First-principles data

With r2SCAN, we obtain for an O atom (bonded to 2 In and 2 Ga; 3.65 Å from the defect) at interstitial H (charge +1; as a hydroxyl; nearest metals In at 2.5 Å, In at 2.7 Å, Ga at 3.0 Å, In at 3.2 Å and In at 3.3 Å) in amorphous 1:4:1 indium-gallium-zinc oxide (remark: not checked against measurements; a learned potential made the glass; without the cell's charged background, about 0.2 eV higher per unit of positive charge; with the core hole its sign may differ) an initial-state O 1s binding-energy shift (relative to its element's mean in the defect-free film) of 0.70 eV and an initial-state O 1s binding-energy shift (relative to the same atom without the defect) of 0.14 eV.

Calculations on an O dangling bond (backed by one Ge) with added H near the interface of GeO2 on Ge(001) (model 2) (distance from interface 2 into the amorphous GeO2: 4.3 Å) with r2SCAN (remark: one site in one model; a lower structure may be missing; includes a wider rearrangement of the stack; not checked against measurements) yield a binding energy (positive if bound) relative to interstitial H 3.8 Å into the amorphous GeO2 (Fermi level at the VBM of Ge) of 1.83 eV, a binding energy (positive if bound) relative to interstitial H 3.8 Å into the amorphous GeO2 (Fermi level at mid-gap of Ge) of 1.69 eV and a binding energy (positive if bound) relative to interstitial H 3.8 Å into the amorphous GeO2 (Fermi level at the CBM of Ge) of 1.43 eV.

Calculations on an N atom (in C2H7N, which has no bond to the surface; bonded to H and 2 C) of reacted Hf(NMe2)4 (split into C6H18HfN3 (on Hf and O) and C2H7N (with H from the slab, with no bond to the surface)) on hydroxylated monoclinic HfO2(-111) surface (2.3 terminal OH/nm², 2.3 bridging OH/nm²) (at a coverage of 0.76/nm²) with PBEsol ΔSCF on r2SCAN+rVV10 geometries (remark: not checked against measurements; other products may be lower) yield a core-level N 1s binding-energy shift (relative to N bonded to 2 C and Hf in gaseous Hf(NMe2)4) of 1.01 eV.

With rev-vdW-DF2, we obtain for the splitting of surface-bound Ta(CH3OH)(NH) into surface-bound Ta(NH) and CH3OH on the nitrogen-terminated (10-11) face of the epsilon phase of TaN a Ta-O distance in the transition state (breaking bond) of 2.93 Å, a magnitude of the transition state's imaginary frequency (rigid slab) of 101 cm-1, a net Bader charge on the adsorbate in the transition state of 0.45 e and a zero-point correction to the forward barrier of -0.04 eV.

With harmonic transition-state theory on RPBE//rev-vdW-DF2, we obtain for the reaction Mo(NH3)Cl2* → MoCl2* + NH3* on Mo/N-terminated β-Mo2N(001) (remark: the program warned about an electronic state) a log10 of the backward rate constant in s⁻¹ (300 °C, per site at unit coverages) of 7.1.

Calculations on the O self-interstitial in alpha-quartz silica in P3221 (charge -2, C1 symmetry, local vibrational mode: the only one, mainly a stretch of Si-O, in a phonon gap) with r2SCAN (remark: may lie within the host's longitudinal optical band) yield a share of the mode's kinetic energy (on the defect's O) of 0.47, a share of the mode's kinetic energy (on a Si 1.67 Å from the defect's O) of 0.30, a share of the mode's kinetic energy (on a nearby O) of 0.06, a share of the mode's kinetic energy (on a Si 1.75 Å from the defect's O) of 0.03 and an angle of the motion from the c axis (for the defect's O) of 9 degrees.

Calculations on the gas-phase dissociation Se(vinyl)Cl → Se(vinyl) + Cl with PBE0-D3(BJ)//ωB97X-D3(BJ) (remark: not checked against measurements) yield a bond dissociation energy at 0 K of 2.57 eV.

With scalar-relativistic MP2, we obtain for an isolated system of one neutral lithium atom and one neutral molybdenum atom (energies in the center-of-mass system, collision at zero impact parameter, lowest state found) (remark: not checked against measurements; less sure, as one determinant describes the pair poorly) a distance of closest approach (at 1 eV) of 1.905 Å and a distance of closest approach (at 3 eV) of 1.649 Å.

With B2GP-PLYP-D3(BJ)//ωB97X-D3(BJ), we obtain for the gas-phase dissociative ionization e⁻ + Zn(NHtBu) → Zn + NHtBu⁺ (rearranged) + 2 e⁻ (remark: not checked against measurements) a thermochemical threshold energy at 0 K of 5.74 eV.

Calculations on gaseous InH2(NHMe) (name: dihydrido(methylamido)indium) with B2GP-PLYP-D3(BJ)//ωB97X-D3(BJ) (remark: not checked against measurements) yield a vertical ionization energy of 8.40 eV, an adiabatic ionization energy of 7.84 eV, an adiabatic electron affinity of 0.27 eV and an anion vertical detachment energy of 1.00 eV.

With r2SCAN+rVV10 on rescaled rev-vdW-DF2 geometries, we obtain for subsurface interstitial O under the Ru(10-10) surface (1.4 O atoms/nm², most stable site up to 2.15 Å deep) (remark: the same calculation in rev-vdW-DF2 missed its lab check on pure metals) an absorption energy (O taken from gaseous H2O minus H2, negative if exothermic) of 3.24 eV and an energy relative to O on the surface of 3.71 eV.

Calculations on a substitutional Tc impurity in diamond cubic silicon (lowest formation energy configuration for each q) with HSE06 yield a transition level above valence band (+1/0) of 0.03 eV, a pressure coefficient of the transition level's height above the valence band (+1/0) of -12 meV/GPa and a pressure coefficient of the transition level's depth below the conduction band (+1/0) of -6 meV/GPa. When Si (Fd-3m) is measured, the defect level below the conduction band is 0.35 eV (for Tc, donor).